Calculated properties

Task: estimate the DFT-r2SCAN result for the (331) cubic Al1 Co2 Sc1 surface [Fm-3m].
Answer: work function 3.85 eV

Q: What does DFT-r2SCAN give for the (11-20) trigonal Al3 Pt2 surface [P-3m1]?
A: The work function is 4.88 eV.

Task: estimate the r²SCAN+rVV10 result for the (0001) hexagonal O16 Rb9 Sc8 surface [P-6m2].
Answer: work function 3.48 eV

As measured, Ni (fcc, Fm-3m) has a work function of 5.15 eV.
Q: What does DFT-r2SCAN give for the (331) face-centered cubic Ni surface?
A: The work function is 4.48 eV.

Task: estimate the DFT-r2SCAN result for the (211) V-phase Sc₂AlSi₂ surface.
Answer: work function 4.13 eV

Q: What does DFT-PBEsol give for the (111) surface of Zr4NiGe [I422] (no spin)?
A: The work function is 3.80 eV.

Task: estimate the DFT-r2SCAN result for the (13-2) monoclinic Ca3 Cu2 La1 Si6 Sr2 Zn4 surface [C2/m].
Answer: work function 3.54 eV

Task: estimate the DFT-r2SCAN result for the (301) tetragonal Co4 Fe4 Ti1 surface [I4/mmm].
Answer: work function 4.68 eV

Q: What does DFT-r2SCAN give for the (111) orthorhombic B3 Ta1 W2 surface [Cmcm]?
A: The work function is 4.61 eV.

Task: estimate the DFT-r2SCAN result for the (211) tetragonal B2 Fe1 Si1 Ta4 surface [I4/mcm].
Answer: work function 4.43 eV

Q: What does DFT-r2SCAN give for the (101) surface of CoAlGe [Pnma] (no spin)?
A: The work function is 4.23 eV.

Task: estimate the DFT (LDA) result for the (100) monoclinic N1 Zn1 Zr2 surface [C2/m].
Answer: work function 3.56 eV

Q: What does DFT-r2SCAN give for the (010) surface of La11Rh4In9 [Cmmm]?
A: The work function is 2.32 eV.

Q: What does DFT-r2SCAN give for the (20-25) rhombohedral B1 La2 Pd6 surface [R-3m]?
A: The work function is 3.85 eV.

Task: estimate the DFT-r2SCAN result for the (131) surface of ScAgAl3 [Cmmm].
Answer: work function 4.14 eV

Task: estimate the DFT-PBEsol result for the (10-1) monoclinic Co2 Lu1 Si2 Zr1 surface [P2₁/m] (without spin polarization).
Answer: work function 3.25 eV

Q: What does r²SCAN+rVV10 give for the (0001) hexagonal Mg1 Nb3 S6 surface [P6₃/mcm]?
A: The work function is 3.63 eV.

Q: What does DFT-r2SCAN give for the (121) tetragonal O4 Pd2 Tl1 surface [I4₁/a]?
A: The work function is 5.53 eV.

Q: What does DFT-r2SCAN give for the (110) orthorhombic Ge1 Ni4 P1 surface [Pnma] (without spin polarization)?
A: The work function is 4.89 eV.

Q: What does DFT-r2SCAN give for the (10-17) rhombohedral Al1 Hf2 W3 surface [R-3m]?
A: The work function is 3.89 eV.

Q: What does DFT-r2SCAN give for the (102) tetragonal V2 W1 surface [I4/mmm]?
A: The work function is 4.50 eV.

Task: estimate the DFT-r2SCAN result for the (021) surface of ZrGeSi [Cmcm].
Answer: work function 4.76 eV

Q: What does DFT-r2SCAN give for the (010) orthorhombic Cu2 Hg1 O4 Si1 surface [Pmn2₁]?
A: The work function is 4.81 eV.

Q: What does DFT-r2SCAN give for the (310) cubic Ni5 Zn8 surface [I-43m] (without spin polarization)?
A: The work function is 4.39 eV.

Task: estimate the DFT-r2SCAN result for the (0001) hexagonal C1 Si3 Ti5 surface [P6₃/mcm].
Answer: work function 3.22 eV

Task: estimate the DFT-r2SCAN result for the (01-12) rhombohedral C3 S2 Zr5 surface [R-3m].
Answer: work function 3.37 eV

Q: What does DFT-r2SCAN give for the (111) tetragonal Hf2 Ir1 Re1 surface [P4/mmm]?
A: The work function is 4.45 eV.

Q: What does DFT-r2SCAN give for the (001) tetragonal Ba3 Nb2 O7 surface [I4/mmm]?
A: The work function is 1.96 eV.

Q: What does DFT-r2SCAN give for the (31-1) monoclinic Cr4 N5 Zr1 surface [C2/m]?
A: The work function is 3.38 eV.

Task: estimate the r²SCAN+rVV10 result for the (0001) trigonal Nb2 Pb1 S4 Sn1 surface [P-3m1].
Answer: work function 6.08 eV

Q: What does DFT-r2SCAN give for the (211) cubic Ge1 Rh2 Zn1 surface [Fm-3m]?
A: The work function is 4.50 eV.

Task: estimate the DFT-r2SCAN result for the (100) monoclinic Al1 Cu1 surface [P2/m].
Answer: work function 4.29 eV